Calculations on interstitial Sc in cubic ScF3 in Pm-3m with r²SCAN with HSE06 band edges yield a (3+/2+) level relative to the valence band maximum of 6.10 eV and a (3+/2+) level's depth below the conduction band minimum of 2.70 eV.
Calculations on interstitial O complexed with interstitial O in alpha-Al2O3 in R-3c with PBE0 yield a (2+/1+) level relative to the valence band maximum of 1.34 eV, a (1+/0) level relative to the valence band maximum of 1.75 eV and a (0/2-) level relative to the valence band maximum of 4.44 eV.
Calculations on Sb-site C in cubic ordered GaSb0.125As0.875 in F-43m with HSE06 hybrid DFT yield a (0/1-) level relative to the valence band maximum of 0.03 eV and a (0/1-) level's depth below the conduction band minimum of 0.89 eV.
Calculations on B-site Be in monoclinic SrMgB2O5 in P21/c (crystallographic site 4e, x/a = 0.18, y/b = 0.09, z/c = 0.43) with r²SCAN with HSE06 band edges yield a (1+/0) level relative to the valence band maximum of 0.94 eV, a (1+/0) level's depth below the conduction band minimum of 5.69 eV, a (0/1-) level relative to the valence band maximum of 1.63 eV and a (0/1-) level's depth below the conduction band minimum of 5.00 eV.
With DD-RSH-CAM, we obtain for Cl on Se's site in BiAl2Se4 in P4/nnc a (1+/1-) level relative to the valence band maximum of 2.43 eV and a (1+/1-) level's depth below the conduction band minimum of 0.88 eV.
Calculations on B on Si's site in Si5O(PO4)6 in R-3 (site 6c at 0 0 0.43) with r²SCAN with HSE06 band edges (remark: further charges may be stable) yield a (0/1-) level relative to the valence band maximum of 2.04 eV and a (0/1-) level's depth below the conduction band minimum of 5.81 eV.
Calculations on an interstitial H atom in tetragonal Ga2GeSe in I-42d with r²SCAN with HSE06 band edges yield a (1+/1-) level relative to the valence band maximum of 0.92 eV and a (1+/1-) level's depth below the conduction band minimum of 0.28 eV.
With HSE06 hybrid DFT, we obtain for Cu vacancy in Cu2Al2TeSe3 in C2 a (0/1-) level relative to the valence band maximum of 0.08 eV and a (0/1-) level's depth below the conduction band minimum of 2.01 eV.
With r²SCAN with HSE06 band edges, we obtain for Nd on Cd's site in Cd4OS3 in Pmn21 (site 4b at 0.23 0.68 0.0) (remark: 4f levels left out) a (1+/0) level relative to the valence band maximum of 1.75 eV and a (1+/0) level's depth below the conduction band minimum of 0.02 eV.
Calculations on Ga-site Li complexed with Ga-site Al in monoclinic Ga2O3 with HSE06 hybrid DFT yield a (1+/0) level relative to the valence band maximum of 1.12 eV, a (1+/0) level's depth below the conduction band minimum of 3.06 eV, a (0/1-) level relative to the valence band maximum of 1.34 eV, a (0/1-) level's depth below the conduction band minimum of 2.85 eV, a (1-/2-) level relative to the valence band maximum of 1.58 eV and a (1-/2-) level's depth below the conduction band minimum of 2.61 eV.
With r²SCAN with HSE06 band edges, we obtain for a Sn vacancy in orthorhombic TiSnO4 in Cmmm (remark: By its imaginary polar vibration the perfect crystal would distort at 0 K, and these numbers are for the undistorted form) a (2+/1+) level relative to the valence band maximum of 0.12 eV, a (2+/1+) level's depth below the conduction band minimum of 3.29 eV, a (1+/1-) level relative to the valence band maximum of 1.12 eV and a (1+/1-) level's depth below the conduction band minimum of 2.29 eV.
Calculations on S-site N in tetragonal BaAgSF in P4/nmm with r²SCAN with HSE06 band edges yield a (1+/0) level relative to the valence band maximum of 0.45 eV, a (1+/0) level's depth below the conduction band minimum of 2.07 eV, a (0/1-) level relative to the valence band maximum of 1.39 eV and a (0/1-) level's depth below the conduction band minimum of 1.14 eV.
Calculations on P-site C in monoclinic Cd2Sn2AsP3 in C2 (2b site (0, 0.75, 0.5)) with r²SCAN+rVV10 with HSE06 band edges yield a (0/1-) level relative to the valence band maximum of 0.02 eV and a (0/1-) level's depth below the conduction band minimum of 0.94 eV.
Calculations on Sr-site Li in triclinic Sr4Hf3SnO12 in P-1 (crystallographic site 2i, (x, y, z) = (0.01, 0.52, 0.25)) with DD-RSH-CAM yield a (1+/0) level relative to the valence band maximum of 1.60 eV, a (1+/0) level's depth below the conduction band minimum of 5.67 eV, a (0/1-) level relative to the valence band maximum of 1.89 eV and a (0/1-) level's depth below the conduction band minimum of 5.37 eV.
With HSE06 hybrid DFT, we obtain for K on Rb's site in Rb4Mg3H10 in Cmce (site 8f at 0 0.04 0.36) a (2+/0) level relative to the valence band maximum of 1.51 eV and a (2+/0) level's depth below the conduction band minimum of 2.95 eV.
With r²SCAN+rVV10 with HSE06 band edges, we obtain for Sn on Sb's site in K2AgSb in Cmcm a (0/1-) level relative to the valence band maximum of 1.03 eV and a (0/1-) level's depth below the conduction band minimum of 0.66 eV.